Computed values

## CdMg4O5 (I-4m2), sheared by +4.5% between the [001] and [100] axes
PBEsol results
lowest zone-center optical phonon frequency (negative if imaginary): 77.16 1/cm
average high-frequency dielectric constant: 3.611
mean long-wavelength refractive index: 1.900

## Cs2SeF2Cl4 (I4/mmm), +1.5% axial strain in the [110] direction
r2SCAN+SOC results
calculated lowest direct band-gap energy E_dir: 3.037 eV

## BaSrAg2As2 (P-3m1)
TASK results
orientationally averaged effective hole mass (harmonic average): 0.105 m₀

## VCo3Ga2 (P4/mmm)
HSE06 results
B_0: 222 GPa